At the DFT-r2SCAN level, CuRhHf (Cmcm) shows a hyperbolic window width of 0.00 eV and an absorptive part ε2 of the interband dielectric function averaged from 800 to 2500 nm of 39.